Simulation summary

At the PBEsol+D3(BJ) level, a sheet of InGaSSe (Cm) (2 layers) (remark: doubtful) shows an electron affinity (EA) of 4.27 eV. According to LAK, the (112̄0) AlBN₂ surface (P3m1, #156) (4.3 Å film) has a valence band maximum below the vacuum level of 5.15 eV. According to PET-OMat-S (machine-learned potential), the N_C defect (site 3 of 5) in carborundum (SiC) (P3m1, #156) (1 in 20) has an energy of substitution of -1.15 eV. At the r2SCAN level, the v_O⁰ defect (site 1 of 4) in divanadium pentoxide (V₂O₅) (Pnma, #62) (28-atom cell) shows a cell spin magnetic moment of 2 μ_B and a largest atomic spin magnetic moment of 0.811 μ_B. At the PBEsol level, the (0001) hcp zinc metal surface (11.6 Å film) shows a DOS within ~0.2 eV of EF of 0.189 states/eV per atom. According to PBE+U, the N_O defect in rutile titanium(IV) oxide (1 in 16) (remark: doubtful) has a cell spin magnetic moment of 1 μ_B. According to PBEsol, the Geᵢ⁰ defect in ordered Sn₀.₅Ge₀.₁Si₀.₄ (Cm, #8) (30-atom cell) has a largest host-atom relaxation distance of 2.904 Å. At the PBE+D3(BJ) level, Sn₃SSe₅ (R3, #146) shows an atomic volume of 25.0 Å³ per atom. According to r2SCAN, Ag2Ni2Cd3Sn3 (Pm) has an E_f of 0.01 eV atom⁻¹. According to HSE06, a sheet of MoSTe (P-3m1) (3 layers) has a calculated VBM–CBM gap of 0.53 eV. At the PBE+D3(BJ) level, the (1 1 0) Co2Si-type distrontium germanide surface (4.4 Å film) (remark: doubtful: it includes the strain energy of another functional's geometry) shows a surface energy σ of 0.78 J/m2. According to PBE+D3(BJ), As substituting for Se (site 2 of 5) in Mo4Se5Te3 (P3m1) (1 in 15) has a unit cell dimension a of 3.361 Å, a lattice constant c of 25.90 Å, an average bond length at the dopant site (3 nearest neighbors) of 2.529 Å and a change in average atomic volume of -0.762 %.